DFT results

crystal, symmetry, system, functional, remark, highest Γ-point phonon frequency [cm-1]
antiperovskite Ba₃SnO, Pm3̄m, -3% uniaxial deformation along [001], WC, without LO-TO splitting, 237
W4GeC2As, P-6m2, -, MACE-MPA-0 (machine-learned potential), without LO-TO splitting, 367
Co₄PtCu, P6̄, -, DFT-PBEsol, without LO-TO splitting, 276
Sr₂PdLi, P4/mmm, -, vdW-DF2, without LO-TO splitting, 220
Pd₄Ag₂AlZn, P4/mmm, -, PET-MAD-S 1.6 (machine-learned potential), without LO-TO splitting, 289
ordered Ge₀.₅Si₀.₅O₂, C222₁, +1% (010) biaxial strain, DFT-PBEsol, without LO-TO splitting, 1098
LaGeNbO₆, P3̄1c, -, DFT-PBEsol, without LO-TO splitting, 723
Pd3Cu3Sn2, Pmmm, -, DFT (r2SCAN), without LO-TO splitting, 199
C₇H₅F₂NO, P2₁, at a pressure of 6 GPa, r2SCAN+D3(BJ), without LO-TO splitting, 3308
WMo10, C2/m, -, PET-OMat-S (machine-learned potential), without LO-TO splitting, 252
Na₂PdS₂, Cmc2₁, -, DFT-PBEsol, without LO-TO splitting, 331
TaMoW₆, Cmmm, -, PET-OMat-S (machine-learned potential), without LO-TO splitting, 228